DFT results

formula  case  theory  remark  O 1s XPS peak shift toward higher binding energy from the average position inside the amorphous SiO2 before the defect is introduced [eV]
SiO2 on Si(110)  O atom (bonded to 2 Si at 1.62 to 1.67 Å with an angle of 128°; 5.7 Å from the defect's centre; 1.0 Å into the amorphous SiO2 from the interface) at interstitial H (charge -1; 4.5 Å into the Si from the interface) in a stack  r²SCAN ΔSCF on HSE06 geometries  atoms' shifts narrowly missed their lab check; one small model of the interface  -1.32